Computed values

CaF2-type PtAl2 by r2SCAN (remark: not checked against measurements) → electron-phonon coupling strength λ 0.428, electron–phonon transport coupling parameter 0.413, Allen-Dynes logarithmic average phonon frequency 16.3 meV
intermediate in the aqueous cleavage of the Si-F bond of Si(OH)3-F by acid hydrolysis with H3O⁺, 3 further explicit waters, etchant at 1 mol/L, associative path; at this point: adduct by B3LYP-D4/C-PCM → Si–F(leaving group) distance 1.668 Å
HI adsorbed on the Al/Co-terminated CoAl(110) surface by detailed balance with unit sticking on rev-vdW-DF2 (remark: this method missed its lab check on binding energies) → log10(k_des/s⁻¹) at 200 °C 8.3, log10(k_des/s⁻¹) at 300 °C 9.4, log10(k_des/s⁻¹) at 400 °C 10.1
BN [F-43m], boron–nitrogen divacancy (V_B–V_N), most stable geometry for each charge state by r2SCAN (remark: not checked against measurements) → acceptor ionization energy (0/1−) 1.58 eV, d(E_T − E_V)/dp, 0/-1 level -30 meV/GPa, pressure coefficient of E_C − ε(0/-1) 33 meV/GPa